Compound, Case, Theory, DOS near EF (about ±0.2 eV) [states/eV per atom], Mean Fermi velocity ⟨vF⟩ [10⁵ m/s], Degree of spin polarisation around EF [%], max. atomic spin moment ms [μB]
Heusler Co2FeGa, (001) in-plane biaxial strain of +0.8%, rSCAN, 0.408, 4.809, -9.58, 2.925